{"compound": "orthorhombic Ga2AlSb3", "space_group": "Imm2, orthorhombic", "system": "under uniaxial strain of -2% in the [100] direction", "method": "PET-OMat-S (machine-learned potential)", "E_strained − E_unstrained [meV per atom]": 3.064, "σ (uniaxial, tension positive) [GPa]": -1.624}
{"compound": "B2 RuAl", "space_group": "Pm-3m, cubic", "system": "+2.4% isotropic strain within the (001) plane", "method": "PBEsol", "remark": "doubtful", "E_strained − E_unstrained [meV per atom]": 15.79}
{"compound": "C", "system": "two-dimensional crystal, -2.4% in-plane biaxial strain", "method": "r2SCAN", "E_strained − E_unstrained [meV per atom]": 43.39, "average in-plane stress σ2D (+ tensile, − compressive) [N/m]": -11.58}
{"compound": "tetragonal BaTiO3", "space_group": "P4mm", "system": "+1% uniaxial strain along [100], other dimensions held", "method": "MACE-MPA-0 (machine-learned potential)", "E_strained − E_unstrained [meV per atom]": 1.046, "σ (uniaxial, tension positive) [GPa]": 2.456}
{"compound": "Sb2TaNbS8", "system": "two-dimensional crystal, +0.5% in-plane biaxial strain", "method": "PBE", "E_strained − E_unstrained [meV per atom]": 0.555, "average in-plane stress σ2D (+ tensile, − compressive) [N/m]": 0.444}
{"compound": "Zn2SnGeO6", "space_group": "R3", "system": "-0.8% biaxial strain in the (10-10) plane", "method": "PBEsol", "E_strained − E_unstrained [meV per atom]": 1.548, "avg. in-plane stress (+ = tension) [GPa]": -2.654}
{"compound": "diamond cubic Sn", "system": "under uniaxial strain of -0.8% in the [001] direction", "method": "GFN1-xTB (tight binding)", "E_strained − E_unstrained [meV per atom]": 0.248, "σ (uniaxial, tension positive) [GPa]": -0.271}
{"compound": "Bi3SbTe6", "space_group": "R3m", "system": "-2% biaxial strain in the (0001) plane", "method": "MACE-MPA-0+D3(BJ) (machine-learned potential)", "E_strained − E_unstrained [meV per atom]": 4.852, "avg. in-plane stress (+ = tension) [GPa]": -1.193}